Simulation summary

1. La3Ta2N6 [I4/mmm], (101) surface, 4.0 Å film: DFT-PBEsol density of states within about 0.2 eV of the Fermi level 0.417 states/eV per atom